First-principles data

compound & symmetry & system & theory & result \\
\hline
Ge$_{2}$Si & P-3m1, no. 164 & (0001) plane strained biaxially by -1.5% & r²SCAN & E$_{strain}$ 6.649 meV/atom; mean in-plane stress (negative in compression) -3.168 GPa \\
RhV & Cmmm, no. 65 & [001] axis strained by +1.6%, remaining dimensions unchanged & SevenNet-l3i5 (machine-learned potential) & E$_{strain}$ 3.093 meV/atom; axial stress under uniaxial loading (tensile positive) 4.370 GPa \\